A $\mathrm{Se_{Hg}}$ center in HgZnSe$_2$ [Pna2$_1$, no. 33] (in the growth environment that most promotes this defect) was studied in r²SCAN+rVV10 with HSE06 band edges, where its charge-state +2 formation energy (E$_F$ at the VB maximum) equals 0.99 eV, its charge-state +1 formation energy (E$_F$ at the VB maximum) equals 1.08 eV, its charge-state 0 formation energy (E$_F$ at the VB maximum) equals 1.30 eV, its charge-state -1 formation energy (E$_F$ at the VB maximum) equals 2.67 eV and its charge-state -2 formation energy (E$_F$ at the VB maximum) equals 3.82 eV.
Within r²SCAN+rVV10, the (001) surface of Ca6As3P [P21/c] (ending in half a plane of Ca2As2 over 2 Ca, AsP, 2 Ca and Ca2As2, from the bulk band edges) is found to have a VBM depth below vacuum of 3.66 eV.
A dilute S solute in Rh [Fm-3m] was studied in r2SCAN (remark: it replaces Rh), where its solution enthalpy referenced to the pure solute element equals 1.15 eV, its ΔH$_{soln}$ (at solute saturation) equals 2.33 eV, its solute misfit volume equals 0.1 Å³ per solute atom and its strongest impurity–vacancy binding energy (vacancy on a neighbouring site) equals 0.85 eV.
A substitutionally disordered alloy of TaIr$_{0.75}$Co$_{2.25}$ [Pm$\bar{3}$m, no. 221] was studied in r2SCAN, where its volume per atom equals 12.8 Å^3/atom.
Within HSE06, a nearest-neighbor $\mathrm{Sr_{Hf}}$–$\mathrm{C_{O}}$ pair in monoclinic HfO$_2$ (remark: the host may rearrange around C_O–Sr_Hf(+1)) is found to have a metastable (0/+1) level relative to the valence band maximum of 3.42 eV and a metastable (0/+1) level's depth below the conduction band minimum of 2.27 eV.
Within r²SCAN+rVV10, a Ba$_4$HfAs$_4$(110) slab [P4$_2$/nmc, no. 137] (top layer 2 Ba, then 2 As) is found to have a vertical relaxation of surface barium (negative towards the centre of the slab) of -0.08 Å.
Within r²SCAN with HSE06 band edges, Ca on Sr's site in SrCa3O4 [Pm-3m] (in the growth that favours it most) (remark: Its formation energy is below zero at every Fermi level, so either the crystal takes up this defect in bulk, or a competing phase that would limit it isn't listed) is found to have a midgap formation energy of -0.40 eV.
Within r2SCAN, a random alloy of CdSiAs0.5P1.5 [I-42d] is found to have a formation energy from the elements of -0.27 eV atom⁻¹.